First-principles data

magnesium orthosilicate (Mg2SiO4) [P-3m1, No. 164]
functional: GGA-PBEsol
elastic stiffness c44: 78.05 GPa
Voigt-Reuss-Hill Poisson ratio ν_VRH: 0.258
longitudinal wave speed c_L in a polycrystal: 8.139 km s⁻¹
S-wave velocity of the polycrystalline material: 4.647 km s⁻¹
Debye temperature from elastic constants: 702.5 K
lab value: Mg2SiO4 (Pnma): Poisson's ratio 0.238 (300 K, isotropic average from elastic moduli); Mg2SiO4 (forsterite, Pnma): longitudinal speed of sound 8.53 km/s (synthetic specimen), transverse speed of sound 5 km/s (298 K, isotropic average from elastic moduli), Debye temperature 759 K